Calculated properties

Calculations on orthorhombic antipolar ZrO2 (space group No. 61, Pbca) containing magnesium on 3.12% and molybdenum on 3.12% of its cation sites (zero pressure, one Zr30MgMoO64 SQS) with DFT-r2SCAN (remark: not checked against measurements) yield a total energy relative to the ferroelectric orthorhombic phase (Pca21) of -8.4 meV per formula unit. With HSE06 on r²SCAN+rVV10 geometries, we obtain for monoclinic (P21/c) Hf0.5Zr0.5O2 with C on 1.56% of the anion sites and compensating vacancies on 1.56% of the O sites (stress-free, one quasi-random Hf16Zr16CO62 cell) (remark: not checked against measurements) a total energy relative to the ferroelectric orthorhombic phase (Pca21) of -77.1 meV per formula unit. With HSE06 on r²SCAN+rVV10 geometries, we obtain for aluminum and tungsten co-doped o-Hf0.5Zr0.5O2 (Pbcn), dopant contents 12.5% Al and 6.25% W of cation sites (zero pressure, one Hf13Zr13Al4W2O64 SQS) (remark: not checked against measurements) a total energy relative to the ferroelectric orthorhombic phase (Pca21) of -46.5 meV per formula unit. Calculations on strontium-doped tetragonal Hf0.5Zr0.5O2 (P42/nmc), 3.12% of cation sites, with O vacancies on 1.56% (compensating) plus 1.56% (uncompensated) of O sites (zero pressure, one Zr16Hf15SrO62 SQS) with DFT-PBEsol (remark: the same calculation in r2SCAN+rVV10 missed its lab check; the tetragonal cell is distorted, and is tetragonal only on average) yield a total energy relative to the ferroelectric orthorhombic phase (Pca21) of 19.0 meV per formula unit. Calculations on monoclinic (P21/c) Hf0.75Zr0.25O2 with Ti on 6.25% of the cation sites (stress-free, one quasi-random Hf23Zr7Ti2O64 cell) with DFT (LDA) (remark: not checked against measurements) yield a total energy relative to the ferroelectric orthorhombic phase (Pca21) of -51.6 meV per formula unit. Calculations on monoclinic P21/c ZrO2 co-doped with Sc (12.5%) and Mo (6.25%) on the cation sublattice (zero pressure, one Zr26Sc4Mo2O64 SQS) with HSE06 on r²SCAN+rVV10 geometries (remark: not checked against measurements) yield a total energy relative to the ferroelectric orthorhombic phase (Pca21) of -57.3 meV per formula unit. Calculations on non-polar orthorhombic (Pbcn) HfO2 with Sr on 3.12% of the cation sites, compensating vacancies on 1.56% of the O sites and uncompensated vacancies on 3.12% of the O sites (stress-free, one quasi-random Hf31SrO61 cell) with DFT-PBEsol (remark: not checked against measurements; an electronic state is unsure) yield a total energy relative to the ferroelectric orthorhombic phase (Pca21) of 96.0 meV per formula unit. Calculations on orthorhombic antipolar ZrO2 (space group No. 61, Pbca) containing barium on 6.25% and niobium on 12.5% of its cation sites (zero pressure, one Zr26Nb4Ba2O64 SQS) with r²SCAN+rVV10 (remark: not checked against measurements) yield a total energy relative to the ferroelectric orthorhombic phase (Pca21) of -16.4 meV per formula unit.